Simulation summary

crystal & case & theory & remark & result \\
\hline
gaseous InMe2(NHMe) & name: dimethyl(methylamido)indium & ωB97M-V//ωB97X-D3(BJ) & - & ΔE_relax (cation, neutral geometry → cation geometry) -0.59 eV \\
gaseous GeH2Me & name: dihydrido(methyl)germanium & ωB97M-V//ωB97X-D3(BJ) & - & ΔE_relax (cation, neutral geometry → cation geometry) -0.86 eV; change in anion energy upon geometry optimization from the neutral structure -0.60 eV \\
gaseous COCl2 & name: carbonyl chloride & ωB97M-V//ωB97X-D3(BJ) & - & ΔE_relax (cation, neutral geometry → cation geometry) -0.35 eV \\
gaseous ZrCl3(NH2) & name: amidotrichlorozirconium & ωB97M-V//ωB97X-D3(BJ) & - & ΔE_relax (cation, neutral geometry → cation geometry) -0.71 eV; change in anion energy upon geometry optimization from the neutral structure -0.49 eV \\
gaseous TeH(SH) & name: hydrido(sulfanyl)tellurium & ωB97M-V//ωB97X-D3(BJ) & - & ΔE_relax (cation, neutral geometry → cation geometry) -0.46 eV; change in anion energy upon geometry optimization from the neutral structure -0.96 eV \\
gaseous ZnBr2 & name: zinc dibromide & ωB97M-V//ωB97X-D3(BJ) & - & ΔE_relax (cation, neutral geometry → cation geometry) -0.09 eV; change in anion energy upon geometry optimization from the neutral structure -0.88 eV \\
gaseous BiMe & name: methylbismuth & ωB97M-V//ωB97X-D3(BJ) & - & ΔE_relax (cation, neutral geometry → cation geometry) -0.03 eV; change in anion energy upon geometry optimization from the neutral structure -0.03 eV \\
gaseous SnMe3(SiCl3) & name: trimethyl(trichlorosilyl)tin & ωB97M-V//ωB97X-D3(BJ) & - & ΔE_relax (cation, neutral geometry → cation geometry) -0.81 eV \\
gaseous In(SiH3)3 & name: tris(silyl)indium & ωB97M-V//ωB97X-D3(BJ) & - & ΔE_relax (cation, neutral geometry → cation geometry) -0.91 eV; change in anion energy upon geometry optimization from the neutral structure -0.28 eV \\
gaseous CoOCl2 & name: dichlorooxocobalt & ωB97M-V//ωB97X-D3(BJ) & - & positive-ion energy change on relaxing from the neutral's geometry (ion undergoes rearrangement) -1.20 eV; change in anion energy upon geometry optimization from the neutral structure -0.70 eV \\
gaseous InMe3(C2H4) & name: (ethylene)trimethylindium & ωB97M-V//ωB97X-D3(BJ) & - & ΔE_relax (cation, neutral geometry → cation geometry) -1.05 eV \\
gaseous ReCl4 & name: rhenium tetrachloride & ωB97M-V//ωB97X-D3(BJ) & - & ΔE_relax (cation, neutral geometry → cation geometry) -0.61 eV; change in anion energy upon geometry optimization from the neutral structure -1.23 eV \\
gaseous CoBr(CO)3 & name: bromotricarbonylcobalt & ωB97M-V//ωB97X-D3(BJ) & a ground state's spin is unsure & ΔE_relax (cation, neutral geometry → cation geometry) -0.48 eV; change in anion energy upon geometry optimization from the neutral structure -0.56 eV \\
gaseous TaF(OH) & name: fluoro(hydroxo)tantalum & ωB97M-V//ωB97X-D3(BJ) & a ground state's spin is unsure & ΔE_relax (cation, neutral geometry → cation geometry) -0.42 eV; change in anion energy upon geometry optimization from the neutral structure 0.00 eV \\
gaseous Pd(PMe3) & name: (trimethylphosphine)palladium & ωB97M-V//ωB97X-D3(BJ) & - & ΔE_relax (cation, neutral geometry → cation geometry) -0.19 eV \\
gaseous Ir(hfac)(CO) & name: carbonyl(hexafluoroacetylacetonato)iridium & ωB97M-V//ωB97X-D3(BJ) & - & ΔE_relax (cation, neutral geometry → cation geometry) -0.17 eV; change in anion energy upon geometry optimization from the neutral structure -0.42 eV \\
gaseous ZrCp(NH2)3 & name: triamido(cyclopentadienyl)zirconium & ωB97M-V//ωB97X-D3(BJ) & - & ΔE_relax (cation, neutral geometry → cation geometry) -0.76 eV \\
gaseous SiMe2(OSiH3) & name: dimethyl(siloxo)silicon & ωB97M-V//ωB97X-D3(BJ) & - & ΔE_relax (cation, neutral geometry → cation geometry) -1.33 eV; change in anion energy upon geometry optimization from the neutral structure -0.70 eV \\
gaseous Ni(CO)2 & name: dicarbonylnickel & ωB97M-V//ωB97X-D3(BJ) & - & ΔE_relax (cation, neutral geometry → cation geometry) -0.50 eV; change in anion energy upon geometry optimization from the neutral structure -0.17 eV \\
gaseous HfOF2 & name: difluorooxohafnium & ωB97M-V//ωB97X-D3(BJ) & - & ΔE_relax (cation, neutral geometry → cation geometry) -0.79 eV; change in anion energy upon geometry optimization from the neutral structure -0.05 eV \\
gaseous InMe(NH3) & name: ammine(methyl)indium & ωB97M-V//ωB97X-D3(BJ) & - & ΔE_relax (cation, neutral geometry → cation geometry) -0.30 eV \\
gaseous SbHMe2 & name: hydridodimethylantimony & ωB97M-V//ωB97X-D3(BJ) & - & ΔE_relax (cation, neutral geometry → cation geometry) -0.52 eV \\
gaseous C5F12 & name: perfluoropentane & ωB97M-V//ωB97X-D3(BJ) & - & ΔE_relax (cation, neutral geometry → cation geometry) -0.72 eV \\
gaseous Nb(NH2)2 & name: diamidoniobium & ωB97M-V//ωB97X-D3(BJ) & - & ΔE_relax (cation, neutral geometry → cation geometry) -0.38 eV; change in anion energy upon geometry optimization from the neutral structure -0.06 eV \\